{"compound": "ScHf6N8", "space_group": "Fm-3m", "method": "revTPSS", "density [g/cm³]": 11.32, "states at Fermi level [per eV per atom]": 0.12}
{"compound": "BaBi2F8", "space_group": "C2/m", "method": "r²SCAN+rVV10", "density [g/cm³]": 7.16, "energy above competing phases [meV/atom]": 8, "cohesive energy [eV/atom]": 4.43}
{"compound": "Nb₄GaB", "space_group": "#124", "method": "DFT-r2SCAN", "density [g/cm³]": 8.13, "energy above competing phases [meV/atom]": 22, "cohesive energy [eV/atom]": 6.26, "states at Fermi level [per eV per atom]": 0.63}
{"compound": "Rh", "experimental value": "density = 12.41 g/cm³ (ccp, 293 K), cohesive energy = 5.75 eV per atom (fcc)", "method": "r²SCAN+rVV10", "density [g/cm³]": 12.58, "cohesive energy [eV/atom]": 5.82, "states at Fermi level [per eV per atom]": 1.221}
{"compound": "HfCl", "space_group": "#166", "method": "DFT-r2SCAN", "density [g/cm³]": 7.85, "energy above competing phases [meV/atom]": -134, "cohesive energy [eV/atom]": 5.31, "states at Fermi level [per eV per atom]": 0.17}
{"compound": "HfTi₂Mn", "space_group": "#71", "method": "DFT-r2SCAN", "density [g/cm³]": 8.31, "energy above competing phases [meV/atom]": 21, "cohesive energy [eV/atom]": 4.80, "states at Fermi level [per eV per atom]": 0.61}
{"compound": "Ta₄Mo₃Ir", "space_group": "#47", "method": "DFT-r2SCAN", "density [g/cm³]": 15.17, "energy above competing phases [meV/atom]": 16, "cohesive energy [eV/atom]": 7.34, "states at Fermi level [per eV per atom]": 0.58}
{"compound": "Mg16SiC7", "space_group": "Fm-3m", "method": "r²SCANh", "density [g/cm³]": 2.45, "energy above competing phases [meV/atom]": 214}